Calculated properties

DFT-PBE predicts that rhombohedral TaLaBa₂O₆ (R3̄, No. 148) (under uniaxial strain of -1.5% in the [0001] direction) has a unit-cell parameter a of 6.225 Å, a cell parameter along the c axis of 14.72 Å, a ρ of 6.963 g/cc, a mean NN distance of 2.204 Å, a minimum first-shell distance around O of 2.019 Å and a longest O–neighbour distance in the first coordination sphere of 2.019 Å.